DFT results

According to DFT (LDA), substitutional Cl on the S site (site 1 of 2) in SnC₂N₂S₂ (P1̄) (1 of 8 replaced) has a net spin moment of the cell of 1 μB and a largest spin moment on one atom of 0.183 μB.

At the DFT-PBEsol level, neutral antisite Ru on the Pd sublattice in RuPdGaAl (Pmmm) (32-atom supercell, referenced to the pure elements) shows a formation energy of 0.26 eV.